First-principles data

revPBE run on orthorhombic NbSi (Cmmm, #65) finished: cell volume per atom = 16.0 Å3/atom